Calculated properties

CCsFO2 (P2_1/m, No. 11) | DFT-r2SCAN | electron density-of-states effective mass 0.60 mₑ | CB effective density of states at 300 K 1.2e+19 cm^-3 | energy offset of the second conduction band from the first 1.03 eV | hole mass 25 mₑ | density of states effective mass of holes 19 mₑ | effective DOS N_v (T = 300 K) 2.1e+21 cm^-3